PBE0-D3(BJ) predicts that the gas-phase reaction WCl4 + SiH4 → WHCl3 + SiH3Cl has a transition-state imaginary wavenumber (magnitude) of 142 cm^-1, a Si-H distance of the breaking bond at the TS of 1.797 Å, a W-Cl distance of the breaking bond at the TS of 2.440 Å, a W···H separation in the TS structure for the nascent bond of 1.714 Å and a Cl···Si separation in the TS structure for the nascent bond of 2.543 Å.

r2SCAN gives an O vacancy (charge +1; the missing O was bonded to 2 Ga and 1 Zn; nearest metals Ga at 1.8 Å, Zn at 2.1 Å, Ga at 2.5 Å, In at 3.4 Å and In at 3.7 Å) in amorphous InGaZnO4 of low density (5.24 g/cm³) (remark: not checked against measurements; a learned potential made the glass; this form is never the stable one in HSE06) a square root of the second central moment of the full EPR spectrum due to In, Ga and H hyperfine interactions of 133.9 mT, a square root of the second central moment of the full EPR spectrum due to In, Ga and H hyperfine interactions without the nucleus contributing most of 10.9 mT and a participation ratio P of the spin distribution (~170-atom cell, whole cell = 1) of 0.028.

ωB97M(2) with measured sublimation enthalpies gives the reaction Ir(EtCp)(chd)(g) + 9/2 CH3CH2OH(g) → Ir(s) + 9/2 CH3CHO(g) + 13/2 C2H4(g) (chd: 1,3-cyclohexadiene) (remark: the same calculation in ωB97M-V missed its lab check) a ΔH_rxn(298 K) of 5.73 eV.

r²SCAN+rVV10 predicts that an O vacancy near the interface of Si4O5N2 on Si(001) (0.3 Å into the amorphous Si4O5N2 from interface 1, total charge 0, reaction: Si-Si + NH3 → Si-NH2 + H-Si) (remark: one path at one site in one model; an end point may not be fully relaxed; not checked against measurements) has a ΔE_rxn of -0.66 eV.

r²SCAN ΔSCF on HSE06 geometries gives an O atom (bonded to 2 Si at 1.63 to 1.64 Å with an angle of 145°; 4.1 Å from the defect's centre; 0.1 Å into the Si from the interface) at a Si dangling bond (backed by three Si) (charge +1; 1.0 Å into the Si from the interface) in a stack of HfSiO4/Si(001) stack (remark: atoms' shifts narrowly missed their lab check; one small model of the interface; a final state kept from drawing electrons into an empty level; includes this model's interface dipole) an O 1s core-electron binding energy shift (ΔCEBE), zeroed at the interior average of the amorphous HfSiO4 film without the defect of 0.02 eV.

rev-vdW-DF2 predicts that the formation of RuCl(CO)3* and SiH3Cl* from RuCl2(CO)3* and SiH3* on the Ru/Si-terminated (110) facet of CsCl-structured RuSi (remark: a lower path, on which other bonds change too, may exist; a much lower path may exist) has a length of the breaking Ru-Cl bond in the transition state of 2.58 Å, a TS Cl···Si distance (bond formation) of 3.11 Å, an absolute value of the transition-state imaginary frequency, frozen slab of 127 cm^-1, a q_ads(TS), net Bader charge of -0.61 e and a ZPE(TS) − ZPE(reactant state) of -0.02 eV.

HSE06 on r²SCAN geometries gives a Zn atom (bonded to 4 O at 1.88 to 1.99 Å) in amorphous InGaZnO_x (In/Ga/Zn molar ratio 1/1/4) (defect-free, quenched sample 4) (remark: such values missed their lab check; a learned potential made the glass) a ⁶⁷Zn quadrupole coupling C_Q (eQV_zz/h) of 14.6 MHz.

r²SCAN+rVV10//rev-vdW-DF2 gives the reaction Al(CH3)3Cl* → Al(CH3)2Cl* + CH3* on Mo(111) (remark: this method puts whole depositions too far uphill) a reaction energy with each species adsorbed separately of -1.73 eV.

HSE06 on r²SCAN+rVV10 geometries gives polar orthorhombic Hf0.5Zr0.5O2 with Ce substituting for 6.25% of the cations ((001) film at -2% biaxial strain, one quasi-random Hf15Zr15Ce2O64 cell, uniform polarization reversal with oxygen crossing the cation planes, through Pbcm) (remark: not checked against measurements) a barrier height for polarization switching of 151.3 meV per formula unit.

ωB97M-V//ωB97X-D3(BJ) predicts that gaseous WCl4(AsH3) (name: (arsine)tetrachlorotungsten) (remark: not checked against measurements) has an AEA of 2.27 eV.

PBEsol (partly with r²SCAN force constants) + T-matrix and Boltzmann transport predicts that a C interstitial defect in cubic boron arsenide (space group F-43m) (charge +1, 1 unpaired electron, no free-carrier scattering, 1e20 defects/cm³, 300 K, relaxation-time approximation) (remark: the same calculation in r2SCAN missed its lab check on dopants that give free carriers; leaves out scattering by the defect's spin or reorientation; from a small supercell, whose images affect the defect strongly) has a phonon frequency at 50% cumulative lattice thermal conductivity of 4.1 THz and a phonon mean-free-path threshold below which 50% of heat conduction occurs of 160 nm.

r²SCAN+rVV10 predicts that Pca2₁ ZrO2 with Sr on 3.12% and W on 3.12% of the cation sites (stress-free, one quasi-random Zr30SrWO64 cell) has a mean Born effective charge on Sr atoms of 2.65 e, a mean Born effective charge on Zr atoms of 5.39 e, a mean Born effective charge on W atoms of 6.78 e and a mean Born effective charge on O atoms of -2.67 e.